Calculated properties

Pt2Cu3Zn8 (space group C2/m) by DFT (r2SCAN) → imaginary part of the interband dielectric function at 0.5 eV 111, imaginary part of the interband dielectric function at 0.75 eV 72, imaginary part of the interband dielectric function at 1 eV 48, imaginary part of the interband dielectric function at 1.25 eV 33, imaginary part of the interband dielectric function at 1.5 eV 22, imaginary part of the interband dielectric function at 2 eV 13